First-principles data

Compound & Symmetry & Case & Method & Mean electron effective mass [electron masses] \\
\hline
Ga$_{6}$AlP$_{2}$As$_{5}$ & R3m & -2% [0001] uniaxial strain & DFT-LDA & 0.07 \\